Calculated properties

We ran ωB97M-V//ωB97X-D3(BJ) on the gas-phase dissociative electron attachment e⁻ + CuCp(PF3) → Cu(PF3)⁻ + Cp (remark: not checked against measurements) and found that its reaction threshold energy from thermochemistry at 0 K is 2.56 eV.

We ran ωB97M-V//ωB97X-D3(BJ) on the dipolar dissociation (DD) channel e⁻ + AlHCl2 → H⁻ + [AlCl2]⁺ + e⁻ (gas phase) (remark: not checked against measurements) and found that its reaction threshold energy from thermochemistry at 0 K is 10.59 eV.

We ran CCSD(T)//ωB97X-D3(BJ) on electron-attachment-induced AsH3 loss from gas-phase ScCl3(AsH3) giving ScCl3⁻ (remark: not checked against measurements) and found that its reaction threshold energy from thermochemistry at 0 K is -0.92 eV.

When the gas-phase dissociative electron attachment e⁻ + SiH3(CH2tBu) → SiH3⁻ + CH2tBu is calculated with B2GP-PLYP-D3(BJ)//ωB97X-D3(BJ) (remark: not checked against measurements), the reaction threshold energy from thermochemistry at 0 K is 2.31 eV.

We ran CCSD(T)//ωB97X-D3(BJ) on the gas-phase ion-pair formation e⁻ + SrCp → Sr⁺ + Cp⁻ + e⁻ (remark: not checked against measurements) and found that its reaction threshold energy from thermochemistry at 0 K is 6.85 eV.

We ran PBE0-D3(BJ)//ωB97X-D3(BJ) on the gas-phase dissociative electron attachment e⁻ + Sn(SiH3)2 → Sn(SiH3) + SiH3⁻ (remark: not checked against measurements) and found that its reaction threshold energy from thermochemistry at 0 K is 0.88 eV.

When the gas-phase dissociative electron attachment e⁻ + RuCpCl(CO) → RuCl(CO)⁻ + Cp is calculated with B2GP-PLYP-D3(BJ)//ωB97X-D3(BJ) (remark: not checked against measurements), the reaction threshold energy from thermochemistry at 0 K is 1.75 eV.

We ran B2GP-PLYP-D3(BJ)//ωB97X-D3(BJ) on dissociative ionization of gaseous Co(CO)3(NO) to Co(CO)2(NO)⁺ + CO + 2e⁻ by electron impact (remark: not checked against measurements) and found that its reaction threshold energy from thermochemistry at 0 K is 8.94 eV.

We ran ωB97M-V//ωB97X-D3(BJ) on the gas-phase dissociative electron attachment e⁻ + Si(NHtBu) → Si⁻ + NHtBu (remark: not checked against measurements) and found that its reaction threshold energy from thermochemistry at 0 K is 2.93 eV.

We ran PBE0-D3(BJ)//ωB97X-D3(BJ) on the gas-phase dissociative ionization e⁻ + CHF2CH2 → CHF2 + CH2⁺ + 2 e⁻ (parent molecule: 2,2-difluoroethyl radical) (remark: not checked against measurements) and found that its reaction threshold energy from thermochemistry at 0 K is 14.79 eV.

We ran ωB97M-V//ωB97X-D3(BJ) on the ionizing collision of an electron with a free TeOCl2 molecule producing TeOCl + Cl⁺ + 2e (remark: not checked against measurements) and found that its reaction threshold energy from thermochemistry at 0 K is 15.57 eV.

We ran CCSD(T)//ωB97X-D3(BJ) on the gas-phase dissociative ionization e⁻ + In(Me-amd) → In + Me-amd⁺ (rearranged) + 2 e⁻ (Me-amd: N,N'-dimethylacetamidinato) (remark: not checked against measurements) and found that its reaction threshold energy from thermochemistry at 0 K is 11.54 eV.

When the gas-phase dissociative electron attachment e⁻ + TaCl2(OH) → TaCl2⁻ + OH is calculated with CCSD(T)//ωB97X-D3(BJ) (remark: not checked against measurements; a ground state's spin is unsure), the reaction threshold energy from thermochemistry at 0 K is 3.82 eV.

When the ionizing collision of an electron with a free SnF(NH2)2 molecule producing Sn(NH2)2 + F⁺ + 2e is calculated with CCSD(T)//ωB97X-D3(BJ) (remark: not checked against measurements), the reaction threshold energy from thermochemistry at 0 K is 20.45 eV.

We ran CCSD(T)//ωB97X-D3(BJ) on electron-attachment-induced OH loss from gas-phase Zr(OH)4 giving Zr(OH)3⁻ (remark: not checked against measurements) and found that its reaction threshold energy from thermochemistry at 0 K is 5.04 eV.

We ran B2GP-PLYP-D3(BJ)//ωB97X-D3(BJ) on the gas-phase dissociative electron attachment e⁻ + PMe2(NEt2) → PMe2⁻ + NEt2 (remark: not checked against measurements) and found that its reaction threshold energy from thermochemistry at 0 K is 2.38 eV.

We ran B2GP-PLYP-D3(BJ)//ωB97X-D3(BJ) on the gas-phase dissociative electron attachment e⁻ + SnMe2(OMe) → SnMe2⁻ + OCH3 (remark: not checked against measurements) and found that its reaction threshold energy from thermochemistry at 0 K is 1.53 eV.

We ran ωB97M-V//ωB97X-D3(BJ) on Cl⁻ production by DEA to gas-phase SnCl(OH)2 with Sn(OH)2 as the neutral fragment (remark: not checked against measurements) and found that its reaction threshold energy from thermochemistry at 0 K is -1.77 eV.

When the gas-phase dissociative electron attachment e⁻ + CF2BrI → CF2Br⁻ + I is calculated with r2SCAN-D4//ωB97X-D3(BJ) (remark: not checked against measurements), the reaction threshold energy from thermochemistry at 0 K is -0.19 eV.

We ran PBE0-D3(BJ)//ωB97X-D3(BJ) on electron-attachment-induced C2H4 loss from gas-phase SnH2(C2H4) giving SnH2⁻ (remark: not checked against measurements) and found that its reaction threshold energy from thermochemistry at 0 K is -0.60 eV.

We ran B2GP-PLYP-D3(BJ)//ωB97X-D3(BJ) on the gas-phase dissociative ionization e⁻ + WF5(NHMe) → WF5 + NHMe⁺ (rearranged) + 2 e⁻ (remark: not checked against measurements) and found that its reaction threshold energy from thermochemistry at 0 K is 9.39 eV.

We ran ωB97M-V//ωB97X-D3(BJ) on the gas-phase dissociative electron attachment e⁻ + ZrCp2Cl2 → ZrCp2Cl + Cl⁻ (remark: not checked against measurements) and found that its reaction threshold energy from thermochemistry at 0 K is 0.78 eV.

When the gas-phase ion-pair formation e⁻ + dmamp → CH2NMe2⁻ + Me2CO⁺ + e⁻ (parent molecule: 1-dimethylamino-2-methyl-2-propoxyl radical) is calculated with ωB97M-V//ωB97X-D3(BJ) (remark: not checked against measurements), the reaction threshold energy from thermochemistry at 0 K is 9.58 eV.

We ran B2GP-PLYP-D3(BJ)//ωB97X-D3(BJ) on dissociative ionization of gaseous CF3CH2I by electron impact to give rearranged CF3CH2⁺, neutral I and 2 outgoing electrons (parent molecule: 1,1,1-trifluoro-2-iodoethane) (remark: this method's mean absolute error is over its lab check's limit) and found that its reaction threshold energy from thermochemistry at 0 K is 11.23 eV.

We ran PBE0-D3(BJ)//ωB97X-D3(BJ) on the dipolar dissociation (DD) channel e⁻ + GeCl2I2 → Cl⁻ + [GeClI2]⁺ + e⁻ (gas phase) (remark: not checked against measurements) and found that its reaction threshold energy from thermochemistry at 0 K is 7.87 eV.

When dissociative ionization of gaseous MgCl(NCO) to MgCl⁺ + NCO + 2e⁻ by electron impact is calculated with ωB97M-V//ωB97X-D3(BJ) (remark: not checked against measurements), the reaction threshold energy from thermochemistry at 0 K is 12.38 eV.

When the gas-phase dissociative ionization e⁻ + W(NtBu)2 → W(NtBu) + NtBu⁺ (rearranged) + 2 e⁻ is calculated with PBE0-D3(BJ)//ωB97X-D3(BJ) (remark: not checked against measurements), the reaction threshold energy from thermochemistry at 0 K is 11.24 eV.

When the gas-phase dissociative electron attachment e⁻ + BMe(OMe) → BMe + OCH3⁻ is calculated with r2SCAN-D4//ωB97X-D3(BJ) (remark: not checked against measurements), the reaction threshold energy from thermochemistry at 0 K is 3.48 eV.

We ran PBE0-D3(BJ)//ωB97X-D3(BJ) on the gas-phase dissociative electron attachment e⁻ + AlH(NEtMe) → Al(NEtMe) + H⁻ (remark: not checked against measurements) and found that its reaction threshold energy from thermochemistry at 0 K is 1.21 eV.

We ran ωB97M-V//ωB97X-D3(BJ) on the gas-phase dissociative ionization e⁻ + SeCl(NEtMe) → SeCl⁺ + NEtMe + 2 e⁻ (remark: not checked against measurements) and found that its reaction threshold energy from thermochemistry at 0 K is 11.60 eV.

We ran PBE0-D3(BJ)//ωB97X-D3(BJ) on dissociative electron attachment to gas-phase Rh(OH) giving OH⁻ and Rh (remark: not checked against measurements; a ground state's spin is unsure; an atom's spin-orbit lowering may be too small) and found that its reaction threshold energy from thermochemistry at 0 K is 1.34 eV.

When the gas-phase dissociative ionization e⁻ + GaFI → GaI⁺ + F + 2 e⁻ is calculated with ωB97M-V//ωB97X-D3(BJ) (remark: not checked against measurements), the reaction threshold energy from thermochemistry at 0 K is 12.30 eV.